Computed values

[HSE06 on r2SCAN geometries] InGaZnO4 in the amorphous phase, Zn atom (bonded to 5 O at 1.97 to 2.20 Å) (the higher in coupling of 2 such), quenched structure 7, no defects (remark: such values missed their lab check; a learned potential made the glass): C_Q (e²qQ/h) of ⁶⁷Zn = 24.8 MHz